Calculated properties

amorphous Al0.9Mg0.1O1.45 on SiGe by dielectric-dependent PBE0 (remark: a learned potential made the glass; this method failed its lab check) => calculated electronic band gap of the insulating layer 7.083 eV
amorphous Al0.8Sc0.2O1.5 on GaN by dielectric-dependent PBE0 (remark: a learned potential made the glass) => calculated electronic band gap of the insulating layer 6.982 eV
amorphous Zn0.8Tm0.2O0.94N0.1 on GaN by dielectric-dependent PBE0 (remark: a learned potential made the glass; 4f levels left out) => calculated electronic band gap of the insulating layer 3.031 eV
amorphous Al0.9Hf0.1O1.55 on Si by dielectric-dependent PBE0 (remark: a learned potential made the glass; this method failed its lab check) => calculated electronic band gap of the insulating layer 7.106 eV
a-Mg$_{0.6}$Al$_{0.4}$O$_{1.2}$/InGaP$_2$ interface by dielectric-dependent PBE0 (remark: a learned potential made the glass; this method failed its lab check) => calculated electronic band gap of the insulating layer 6.399 eV
amorphous Tb0.7La0.3O1.5 on GaN by dielectric-dependent PBE0 (remark: a learned potential made the glass; 4f levels left out) => calculated electronic band gap of the insulating layer 5.349 eV
a-Zr$_{0.6}$Si$_{0.4}$O$_{1.71}$N$_{0.19}$/4H-SiC interface by dielectric-dependent PBE0 (remark: a learned potential made the glass) => calculated electronic band gap of the insulating layer 6.043 eV
a-B$_{0.9}$P$_{0.1}$O$_{1.6}$/Ge$_7$Sn interface by dielectric-dependent PBE0 (remark: a learned potential made the glass; this method failed its lab check) => calculated electronic band gap of the insulating layer 10.512 eV
a-Al$_2$O$_3$/GaAs interface by dielectric-dependent PBE0 (remark: a learned potential made the glass; this method failed its lab check) => calculated electronic band gap of the insulating layer 7.250 eV
a-Al$_{0.6}$Si$_{0.4}$O$_{1.7}$/InGaP$_2$ interface by dielectric-dependent PBE0 (remark: a learned potential made the glass; this method failed its lab check) => calculated electronic band gap of the insulating layer 8.140 eV
amorphous La0.8Nb0.2O1.7 on GaN by dielectric-dependent PBE0 (remark: a learned potential made the glass) => calculated electronic band gap of the insulating layer 5.427 eV
a-SiO$_{0.44}$N$_{1.04}$/3C-SiC interface by dielectric-dependent PBE0 (remark: a learned potential made the glass; this method failed its lab check) => calculated electronic band gap of the insulating layer 5.788 eV